DFT results

Task: estimate the ωB97X-D3(BJ) result for gaseous CrF2 (name: chromium difluoride).
Answer: zero-point vibrational energy (ZPVE) 0.090 eV

Q: What does r²SCAN ΔSCF give for a Ga atom (neighbours O at 1.88, 1.90, 1.97 and 2.12 Å; H at 1.66 Å; nearest metal Zn at 2.74 Å; 1.66 Å from the defect) at interstitial H (charge -1; as H on metal; nearest metals Ga at 1.7 Å, Zn at 1.8 Å, Zn at 2.7 Å, Ga at 3.0 Å and Ga at 3.1 Å) in amorphous indium gallium zinc oxide with an atomic ratio of In:Ga:Zn = 2:2:1 (remark: not checked against measurements; a learned potential made the glass; usually not the lowest form at this charge; without the cell's charged background, about 0.2 eV higher per unit of positive charge)?
A: The XPS chemical shift ΔE<sub>b</sub> of the Ga 2p level relative to its mean in the defect-free film is -0.17 eV.

Task: estimate the a collision-limit estimate on ωB97M(2)//PBE0-D3(BJ) result for the gas-phase reaction SeCl(NEtMe) → SeCl + NEtMe (remark: not checked against measurements).
Answer: upper limit of log10 k∞ (k∞ in s⁻¹) at 200 °C -7.6, upper limit of log10 k∞ (k∞ in s⁻¹) at 300 °C -3.1 and upper limit of log10 k∞ (k∞ in s⁻¹) at 400 °C 0.1

Task: estimate the DFT-r2SCAN result for a Ga atom (bonded to 4 O; 3.83 Å from the defect) at interstitial H (charge -1; as H on metal; nearest metals In at 1.7 Å, Zn at 2.8 Å, Ga at 3.6 Å and Ga at 3.8 Å) in low-density amorphous InGaZnO<sub>4</sub> (4.75 g/cm³) (remark: such values missed their lab check; a learned potential made the glass; usually not the lowest form at this charge).
Answer: gallium-71 quadrupolar coupling C_Q -9.8 MHz and EFG asymmetry parameter η 0.64

Task: estimate the DFT-PBEsol result for a single Rh adatom at an A-type step on Rh(111) with Ti in every other edge site (remark: the same calculation in r2SCAN+rVV10 missed its lab check on barriers; the added element's arrangement is assumed).
Answer: E<sub>d</sub> on the upper terrace (hop mechanism) 0.238 eV, ledge diffusion barrier, hopping at the foot of the step 0.852 eV, downhill hopping barrier across the step, from the upper edge 0.866 eV, Ehrlich–Schwöbel barrier via hopping (saddle-point energy at the step minus that on the terrace) 0.050 eV, energy barrier for an adatom at the upper step edge to descend by exchange with a step-edge atom 0.029 eV and Ehrlich–Schwoebel barrier for exchange (step-descent saddle energy minus terrace saddle energy) -0.787 eV

Task: estimate the PBEsol ΔSCF on r²SCAN geometries result for an O atom (bonded to 1 Al at 1.87 Å and 3 Hf at 2.18 to 2.21 Å; bonded to the added Al; 4.4 Å into the monoclinic HfO2(010) from the electrode's outer plane) at Al on Hf's site (3.4 Å into the monoclinic HfO2(010) from the electrode's outer plane) in a stack of TiN(001)/m-HfO<sub>2</sub>(010)/TiN(001) stack with 7.5 extra O atoms per nm² (remark: atoms' shifts narrowly missed their lab check; one small model of the interface; the shift's zero is unsure by a few tenths of an eV).
Answer: O 1s XPS chemical shift relative to the average binding energy 3–5.5 Å from the metal electrode in defect-free monoclinic HfO<sub>2</sub>(010) 0.41 eV, initial-state binding-energy shift ΔE<sub>init</sub> of O 1s w.r.t. the site average in pristine m-HfO<sub>2</sub>(010) at a distance of 3 to 5.5 Å from the metal 0.22 eV and O 1s core-level shift due to final-state effects, taking as reference the mean line 3 to 5.5 Å from the metal in the defect-free monoclinic HfO<sub>2</sub>(010) film 0.19 eV

Q: What does transition-state theory on r²SCAN+rVV10 give for the reaction Hf(MeCp)2Me(OMe) → Hf(MeCp)2(OMe)* + Me* (Hf(MeCp)2Me(OMe) = methoxo(methyl)bis(methylcyclopentadienyl)hafnium) on clean Cu(111) surface (in-plane cell area 1.48 nm², pressure of the gas 10 Pa) (remark: this method missed its lab check on sticking probabilities; from a constrained structure, not a true saddle; with estimated vibrations)?
A: The Arrhenius activation energy E<sub>a</sub> with the adsorbed state as initial state, T = 250 °C is 0.47 eV, the log10 of the frequency factor for reaction of the adsorbed molecule in s⁻¹ at 250 °C is 10.9, the log10 of the first-order rate constant for reaction of the adsorbed species, in s⁻¹, at 250 °C is 6.4, the base-10 logarithm of the reverse rate coefficient in s⁻¹ at 250 °C is 7.1 and the log10 of the one-way (forward) rate per site in s⁻¹ at 250 °C, with no reverse reaction is 3.2.

Task: estimate the PBEsol on rescaled r²SCAN geometries result for the H-H pair (interstitial H) in Al (space group Fm-3m) (108-site supercell) (remark: not checked against measurements; takes r2SCAN's k-mesh correction, which is too large for this functional).
Answer: binding energy of the lowest-energy configuration found (positive = attractive) 0.066 eV